Computed values

| Formula | Symmetry | Case | Functional | Remark | Result |
|---|---|---|---|---|---|
| amorphous InGaZnO4 slab bearing 6.9 OH per square nanometer of surface | - | band of the bend of OH bonded to Ga and In (the highest in wavenumber of 3 such; 2 modes per cell) at the reacting site after the step O-H* + MoO2Cl2 → O-MoO2Cl* + HCl, 1.2 nm² cell | DFT (PBEsol) | such values missed their lab check in r2SCAN+rVV10; one small patch, and a learned potential made the glass; the product may have lower forms | harmonic wavenumber (intensity-weighted mean) 1113 cm-1 |
| α-cristobalite SiO2(101) with 4.9 single silanols per nm² | - | band of the Si-O stretch of O bonded to Hf and Si (one mode per cell) at the reacting site after the step Hf-O-H* + Ti(OMe)4 → Hf-O-Ti(OMe)3* + MeOH (earlier: HfCl4 binds at O-H and loses Cl as HCl, then H2O replaces the grafted group's Cl with OH, releasing HCl (three times)), 1.6 nm² cell | rev-vdW-DF2 | such values missed their lab check in r2SCAN+rVV10; the product may have lower forms | harmonic wavenumber 1012 cm-1 |
| otherwise Cl-covered Ge(001)-2×1 | - | gain peak (mostly the symmetric Si-H stretch of SiH3 bonded to Ge) in the infrared difference spectrum (after less before, reacting groups only, field normal to the surface, 20 cm-1 line width) of the step SiH4(g) → SiH3* + H* (at the two atoms of one dimer (bare Ge and bare Ge)), 2.6 nm² cell | r²SCAN+rVV10 | the product may have lower forms | harmonic wavenumber 2224 cm-1 |
| 4H-CSi | - | B–F complex (B_C–F_i), 4H polytype, charge +2, Cs symmetry, local vibrational mode: the 2nd highest of 2, an asymmetric Si-B-Si stretch | PBEsol at r²SCAN's lattice | - | harmonic wavenumber 998 cm-1 |
| clean (0001) surface of ruthenium | - | band of the umbrella of CH3 bonded to C (2 modes per cell) at the reacting site before the step ZnEt* → Zn* + Et* (earlier: ZnEt2 dissociates at its bond to Et), 1.0 nm² cell | DFT (PBEsol) | such values missed their lab check in r2SCAN+rVV10 | harmonic wavenumber (intensity-weighted mean) 1334 cm-1 |
| monoclinic O2Zr | P21/c | C–Ca complex (C_O–Ca_Zr), charge -1, at a 3-fold site of O, C1 symmetry, local vibrational mode: the only one, mainly a stretch of O-C | RPBE at r²SCAN's lattice | its lab check passed, but had no case like this | harmonic wavenumber 918 cm-1 |
| clean (110) surface of molybdenum | - | band of the C-H stretch of CH3 bonded to N (the lower in wavenumber of 2 such; 2 modes per cell) at the reacting site before the step NMe2* + H* → HNMe2 (earlier: HNMe2 dissociates at a bond to H), 1.1 nm² cell | DFT (PBEsol) | such values missed their lab check in r2SCAN+rVV10 | harmonic wavenumber (intensity-weighted mean) 2753 cm-1 |
| wurtzite GaN | - | P–vacancy complex (P_N–V_N), charge -1, Cs symmetry, local vibrational mode: the highest of 3, mainly a stretch of Ga-P, in a phonon gap | HSE06 at r²SCAN's lattice | its lab check passed, but had no case like this | harmonic wavenumber 453 cm-1 |
| OH-covered monoclinic HfO2(-111) (2.3 terminal OH nm⁻², 2.3 bridging OH nm⁻²) | - | band of the Hf-O stretch of OH bonded to Hf and Ru (one mode per cell) at the reacting site after the step O-H* + Ru(EtCp)(dmpd) → O-Ru(EtCp)* + Hdmpd (dmpd = 2,4-dimethylpentadienyl), 1.3 nm² cell | r²SCAN+rVV10 | such values missed their lab check in r2SCAN+rVV10; the product may have lower forms | harmonic wavenumber 516 cm-1 |
| bixbyite In2O3 | - | Si–Zn complex (Si_In–Zn_In), charge 0, C1 symmetry, local vibrational mode: the 3rd highest of 4 found about its light atoms | HSE06 at r²SCAN's lattice | its lab check passed, but had no case like this; the structure may be metastable in r2SCAN | harmonic wavenumber 753 cm-1 |
| sapphire (Al2O3) | - | C–Y complex (C_O–Y_Al), charge +3, C1 symmetry, local vibrational mode: the highest of 2, mainly a stretch of O-C | PBEsol at r²SCAN's lattice | its lab check passed, but had no case like this | harmonic wavenumber 1105 cm-1 |
| H-terminated Si(110) (apart from the reaction site) | - | band of the umbrella of SiH3 bonded to Si (one mode per cell) at the reacting site after the step SiH3CH3(g) → SiH3* + CH3* (at two bonded surface atoms (bare Si and bare Si)), 1.3 nm² cell | r²SCAN+rVV10 | the product may have lower forms | harmonic wavenumber 866 cm-1; harmonic wavenumber with D in place of H 643 cm-1 |